DFT results

RuO2/o-Hf0.5Zr0.5O2/RuO2 stack in short circuit ((001)-oriented Pca2_1 film, O-terminated (100) electrodes), 8 cation planes thick, ordered alloy, rutile RuO2 strained to fit the film, abrupt single-domain model, polarization counted from cubic fluorite, with 1 O added for each outermost cation at its top interface, polarized toward the top interface, at the interface that the polarization points toward by r²SCAN+rVV10 (remark: not checked against measurements; the film reconstructed here) → areal density of contacts between hafnium in the film and ruthenium in the electrode 5.0 per nm², shortest distance from a film hafnium atom to an electrode ruthenium atom 3.30 angstrom, average Hf(film)–Ru(electrode) contact distance 3.47 angstrom